Simulation summary

## Nb4Se7Te [P3m1, #156], Sb_Nb (site 4 of 4), 1 in 12
GGA-PBE results
remark: doubtful: it includes the strain energy of another functional's geometry
substitution energy E_sub: 3.3 eV

## Pb2S3Se3Sn4 [Pm, #6], P_Se (site 1 of 3), 1 in 6
GGA-PBEsol results
remark: doubtful
substitution energy E_sub: 1.1 eV

## C4Hf7N4Ti [Pmm2, #25], Mo_Hf (site 5 of 5), 1 in 14
GGA-PBE results
substitution energy E_sub: 3.1 eV

## Al2AsIn2P3 [Pm, #6], Te_As, 1 in 4
MACE-MPA-0+D3(BJ) (machine-learned potential) results
substitution energy E_sub: 0.3 eV

## Al4CuRu [I422, #97], Ga_Al, 1 in 16
r2SCAN+rVV10 results
remark: doubtful: it includes the strain energy of another functional's geometry
substitution energy E_sub: 0.3 eV

## HfMoSi6Ta [P2, #3], W_Ta, 1 in 4
GGA-PBEsol results
substitution energy E_sub: 0.6 eV

## Al4TeSeS2 [P3m1], Hg substituting for Al (site 1 of 4), 1 in 16
MACE-MPA-0+D3(BJ) (machine-learned potential) results
substitution energy E_sub: 1.0 eV

## FeLiP [P4/nmm, #129], S_P, 1 in 8
GGA-PBEsol results
remark: doubtful: it includes the strain energy of another functional's geometry
substitution energy E_sub: -0.3 eV

## MoO6W [P4cc, #103], vanadium on the Mo site, 1 in 4
GGA-PBE results
substitution energy E_sub: 0.9 eV

## epsilon-CoSi, Ga_Si, 1 in 16
GGA-PBE results
substitution energy E_sub: 0.8 eV

## As2Ga2In3P3 [Cm, #8], Cd_In (site 2 of 3), 1 in 9
GGA-PBE results
remark: doubtful
substitution energy E_sub: 0.8 eV

## N2OSi2 [Cmc21, #36], Al_Si, 1 in 12
PW91 results
remark: doubtful: it includes the strain energy of another functional's geometry
substitution energy E_sub: 1.4 eV